Calculated properties

crystal & symmetry & system & theory & remark & result \\
\hline
amorphous indium gallium zinc oxide with an atomic ratio of In:Ga:Zn = 2:1:1 & - & O atom (bonded to 1 In, 1 Ga and 1 Zn; 3.01 Å from the defect) at an O vacancy holding one H (charge -1; as H on metal; the missing O was bonded to 1 In, 1 Ga and 1 Zn; nearest metals Zn at 1.9 Å, In at 2.2 Å, Ga at 2.4 Å, Ga at 3.0 Å and Ga at 3.4 Å) & HSE06 on r2SCAN geometries & such values missed their lab check; a learned potential made the glass; metals trap two of the electrons, and in HSE06 such forms are almost never as stable as charge +1; includes a lasting rearrangement of the glass & nuclear quadrupole coupling constant C_Q of ¹⁷O 4.19 MHz \\
θ-TaN & P-6m2 & Co on Ta's site & r²SCAN & not checked against measurements & defect relaxation volume -2.4 Å^3; m_loc (solute) 1.4 μ_B; change in total magnetic moment due to the defect 0.5 μ_B; dE_f/dε for biaxial strain in the (001) plane, tension positive 31 meV/%; slope of defect formation energy vs. axial tensile strain, uniaxial stress in the [100] direction 11 meV/% \\
gaseous [InCl3]2 & - & name: indium trichloride dimer & ωB97M-V without VV10//ωB97X-D3(BJ) & not checked against measurements & orientationally averaged static electronic polarizability 22.2 Å^3 \\
CH3NH2/Ni(111) adsorption system & - & - & r2SCAN+rVV10//rev-vdW-DF2 & the same calculation in rev-vdW-DF2 missed its lab check on binding energies & harmonic Gibbs free energy of adsorption at 10 Pa and 200 °C 0.01 eV; harmonic Gibbs free energy of adsorption at 10 Pa and 300 °C 0.25 eV; harmonic Gibbs free energy of adsorption at 10 Pa and 400 °C 0.50 eV \\
gas-phase reaction Mo(CO)5 + Si(OH)2(OSiH3)2 → MoH(OSi(OH)(OSiH3)2)(CO)5 & - & second reactant: a molecular model of a geminal silanol; surface modeled: silica & r2SCAN-D4//ωB97X-D3(BJ) & not checked against measurements & enthalpic barrier at 298 K from infinitely separated reactants along the singlet reaction path 59.2 kJ/mol \\
the aqueous conversion of [Ni(C6H4O2)2(H2O)2]²⁻ (octahedral, triplet, ligand bound by 4 phenolic O) to [Ni(C6H4O2)2]²⁻ (tetrahedral, triplet, ligand bound by 4 phenolic O) & - & balanced by liquid water; ligand, in any protonation state: catecholate & ωB97M-V/SMD//B3LYP-D4 with no outer waters & not checked against measurements & standard-state Gibbs free energy change (25 °C) 1.5 kJ/mol \\
melt-quenched amorphous InGaZnO4 (quench rate 3 K/ps) & - & O atom (bonded to 2 In and 1 Ga; to 2 In, 1 Ga and 1 Zn without the defect; 2.69 Å from the defect) at an O vacancy holding one H (charge +1; as H on metal; the missing O was bonded to 3 In; nearest metals In at 1.9 Å, In at 2.2 Å, In at 2.3 Å, Ga at 2.9 Å and Ga at 3.5 Å) & LAK on r2SCAN geometries & such values missed their lab check; a learned potential made the glass & nuclear quadrupole coupling constant C_Q of ¹⁷O 3.64 MHz \\
bare W(110) versus amorphous SiO2 with 4.1 OH per nm² & - & initial uptake of dichlorobis(cyclopentadienyl)hafnium after the inhibitor aniline (100 Pa; a full layer wherever it stays), precursor at 10 Pa & transition-state theory on optB88-vdW//r2SCAN+rVV10 (no better than guessing on published processes) & r2SCAN+rVV10 missed its lab check on sticking probabilities; first steps on ideal surfaces, not a film's selectivity; one patch of a glass that a learned potential made; the limits are for a further step that takes 1 s or no time; the reference surface relaxed to a lower form; the slab has a lower form; this approach missed its lab check on selectivity; uptake on SiO2 may be too low; uptake on W(110) may be too high & lower limit of log10 r_uptake(W(110)) − log10 r_uptake(SiO2) at 150 °C -0.6; upper bound on log10 of the uptake-rate ratio, W(110) to SiO2, at 150 °C 0.5 \\
breakup of the free negative ion ZrH3Cl⁻ into ZrH2Cl and H⁻ fragments & - & - & ωB97M-V//ωB97X-D3(BJ) & not checked against measurements; a structure keeps a stray imaginary mode & E_diss at 0 K 3.48 eV \\
layered-hexagonal ZnO with zero layer buckling imposed & - & epitaxially strained to the (0001) plane of the wurtzite phase at 0% biaxial strain & r2SCAN+rVV10 & - & mean atomic charge of Zn from Bader analysis 1.31 e; mean atomic charge of O from Bader analysis -1.31 e \\
bare Cu(111) & - & reaction Ru(dmbd)(CO)3 → Ru(dmbd)(CO)2* + CO* (Ru(dmbd)(CO)3 = tricarbonyl(2,3-dimethylbutadiene)ruthenium) at a full inhibitor layer of pyridine (bound by pyridine → C5H4N* + ½ H2; 4.7 per nm²), 1.48 nm² cell, gas at 10 Pa & transition-state theory on rev-vdW-DF2//r2SCAN+rVV10 & not checked against measurements; from a constrained structure, not a true saddle; with estimated vibrations & log10 k_fwd (k_fwd in s⁻¹, adsorbed reactant) at 250 °C -23.1 \\
a-Al2O3 with a surface OH coverage of 7.2 per nm² & - & reaction MoO2Br2 → MoO2Br* + Br*, surface cell area 1.11 nm² & r2SCAN+rVV10 & one patch of a glass that a learned potential made; other bonds change too; the slab has a lower form & partial charge of the reacting O atom at the transition state from Bader analysis -1.68 e; partial charge of the reacting Al atom at the transition state from Bader analysis 2.58 e; partial charge of the reacting Mo atom at the transition state from Bader analysis 2.49 e; partial charge of the reacting Br atom at the transition state from Bader analysis -0.72 e \\